First-principles data

LaPd2SbP (P4/nmm), (100) surface, 8.9 Å film
functional: DFT-LDA
remark: doubtful: it includes the strain energy of another functional's geometry
surface energy: 1.2 J/m2

trigonal Pt3Cu2 (10-10) (P-3m1, trigonal), slab thickness = 7.0 Å
functional: DFT-LDA
remark: doubtful: it includes the strain energy of another functional's geometry
surface energy: 2.7 J/m2

rhombohedral PtNi2Cu3 (0001) (R-3m, rhombohedral), slab thickness = 12.5 Å
functional: DFT (PBEsol)
surface energy: 1.7 J/m2

monoclinic FeNiSe4 (001) (P2_1/c, monoclinic), slab thickness = 11.5 Å
functional: DFT (PBEsol)
surface energy: 0.6 J/m2

pyrite lithium superoxide (001), slab thickness = 9.6 Å
functional: HSE06 hybrid DFT
remark: doubtful: it includes the strain energy of another functional's geometry
surface energy: -1.3 J/m2

Sc5MnCu4 (P4/mmm), (110) surface, 6.7 Å film
functional: DFT (PBEsol)
surface energy: 1.5 J/m2

monoclinic BaSr4Ca8 (110) (C2/m, monoclinic), slab thickness = 15.5 Å
functional: r²SCAN+SOC
remark: doubtful: it includes the strain energy of another functional's geometry
surface energy: 0.5 J/m2

cubic TiCo2Ge (110) (Fm-3m, cubic), slab thickness = 6.1 Å
functional: SevenNet-l3i5 (machine-learned potential)
surface energy: 1.5 J/m2

Li2NiO2 (P-3m1), (0001) surface, 4.9 Å film
functional: HSE06 hybrid DFT
surface energy: 0.4 J/m2

tetragonal SrMg4 (110) (I4/m, tetragonal), slab thickness = 10.2 Å
functional: HISS
remark: doubtful: it includes the strain energy of another functional's geometry
surface energy: 0.7 J/m2

orthorhombic In5P2AsSb2 (100) (Imm2, orthorhombic), slab thickness = 8.7 Å
functional: SG4
remark: doubtful: it includes the strain energy of another functional's geometry
surface energy: 0.5 J/m2

tetragonal ZrTiPd (100) (P4/nmm, tetragonal), slab thickness = 7.9 Å
functional: BEEF-vdW
surface energy: 2.0 J/m2

tetragonal Co2NiAl (100) (I-4m2, tetragonal), slab thickness = 7.3 Å
functional: r2SCAN meta-GGA
remark: doubtful: it includes the strain energy of another functional's geometry
surface energy: 2.3 J/m2

CdF2 (P42/mnm), (110) surface, 10.8 Å film
functional: HSE06 hybrid DFT
surface energy: 0.4 J/m2

monoclinic La6PAs5 (010) (C2/m, monoclinic), slab thickness = 6.5 Å
functional: GAM
remark: doubtful: it includes the strain energy of another functional's geometry
surface energy: 1.0 J/m2

tetragonal BaAu2GaAl (100) (I-4m2, tetragonal), slab thickness = 4.5 Å
functional: SG4
remark: doubtful: it includes the strain energy of another functional's geometry
surface energy: 1.0 J/m2

tetragonal PdCuSn (001) (I4/mmm, tetragonal), slab thickness = 13.5 Å
functional: r²SCAN+SOC
surface energy: 0.8 J/m2

orthorhombic Mg2InBi (100) (Pmmn, orthorhombic), slab thickness = 13.3 Å
functional: PET-OMAD-S (machine-learned potential)
remark: doubtful: the cells may differ in a second way, such as a distortion that only some of them made, so their differences needn't come from the stated change
surface energy: 0.4 J/m2

tetragonal Ti2Ni (100) (I4/mcm, tetragonal), slab thickness = 11.9 Å
functional: BEEF-vdW
remark: doubtful: it includes the strain energy of another functional's geometry
surface energy: 2.1 J/m2

tetragonal SrPd2ZnAl (100) (I-4m2, tetragonal), slab thickness = 4.2 Å
functional: OFR2
remark: doubtful: it includes the strain energy of another functional's geometry
surface energy: 1.0 J/m2

Hf2PdCu2 (P4/mbm), (100) surface, 10.2 Å film
functional: HSE06 hybrid DFT
remark: doubtful: it includes the strain energy of another functional's geometry
surface energy: 1.8 J/m2

Rh2Zn4GeSi (P-6m2), (11-20) surface, 8.1 Å film
functional: PET-OMat-S (machine-learned potential)
remark: doubtful: the cells may differ in a second way, such as a distortion that only some of them made, so their differences needn't come from the stated change
surface energy: 1.1 J/m2

trigonal Nb4W3Mo2 (10-10) (P-3m1, trigonal), slab thickness = 15.6 Å
functional: DFT (PBEsol)
surface energy: 3.3 J/m2

tetragonal MgNiN (110) (P4/mmm, tetragonal), slab thickness = 8.8 Å
functional: HSE06 hybrid DFT
remark: doubtful: it includes the strain energy of another functional's geometry
surface energy: 0.8 J/m2

triclinic Ag7Al3 (001) (P-1, triclinic), slab thickness = 14.0 Å
functional: DFT (PBEsol)
surface energy: 1.3 J/m2

tetragonal Sc3Ru2Ni (110) (P4/mmm, tetragonal), slab thickness = 4.5 Å
functional: r2SCAN meta-GGA
surface energy: 1.9 J/m2

monoclinic Pb4SnSSe4 (110) (C2/m, monoclinic), slab thickness = 8.1 Å
functional: r2SCAN meta-GGA
surface energy: 0.4 J/m2

HfWO4 (I41md), (110) surface, 4.8 Å film
functional: DFT (PBEsol)
surface energy: 1.5 J/m2

La6CuSe5 (C2/m), (010) surface, 6.4 Å film
functional: r2SCAN meta-GGA
surface energy: 0.9 J/m2

tetragonal uranium dibismuthide (101) (P4/nmm, tetragonal), slab thickness = 7.9 Å
functional: PET-OMat-S (machine-learned potential)
remark: not the ground state
surface energy: 0.7 J/m2

tetragonal TiIr2In (110) (P4/mmm, tetragonal), slab thickness = 10.5 Å
functional: mBEEF
remark: doubtful: it includes the strain energy of another functional's geometry
surface energy: 1.9 J/m2

rhombohedral Ba2ZnAl (11-20) (R3m, rhombohedral), slab thickness = 6.7 Å
functional: r2SCAN meta-GGA
surface energy: 0.5 J/m2